otherwise H-passivated (111) surface of Si, band of the symmetric Si-H stretch of SiH3 bonded to Si (one mode per cell) at the reacting site after the step SiH4(g) → SiH3* + H* (at two neighbouring top atoms (bare Si and bare Si)), 1.2 nm² cell / rev-vdW-DF2 (remark: not checked against measurements; the product may have lower forms) / absolute IR intensity A per cell (E-field perpendicular to the surface) 21 km/mol
(0001)-oriented β-Si3N4 with 6.0 NH2 and 6.0 NH surface species per nm², band of the N-H stretch of hydrogen-bonded NH bonded to two Si (mixed with the N-H stretch of weakly hydrogen-bonded NH bonded to two Si; one mode per cell) at the reacting site after the step Mo(CO)6 → Mo(CO)5* + CO, 1.5 nm² cell / r²SCAN+rVV10 (remark: not checked against measurements; the product may have lower forms) / absolute IR intensity A per cell (E-field perpendicular to the surface) 19 km/mol
α-cristobalite SiO2(101) surface with 4.9 single silanol groups per nm², band of the O-H stretch of weakly hydrogen-bonded OH bonded to Si (one mode per cell) at the reacting site before the step O-H* + InMe3 → O-InMe2* + CH4, 1.6 nm² cell / rev-vdW-DF2 (remark: not checked against measurements) / absolute IR intensity A per cell (E-field perpendicular to the surface) 17 km/mol
bare monoclinic HfO2(-111), band of the umbrella of CH3 bonded to Si (3 modes per cell) at the reacting site after the step SiMe3(NMe2) → SiMe3* + NMe2*, 1.3 nm² cell / rev-vdW-DF2 (remark: not checked against measurements; the product may have lower forms) / absolute IR intensity A per cell (E-field perpendicular to the surface) 13 km/mol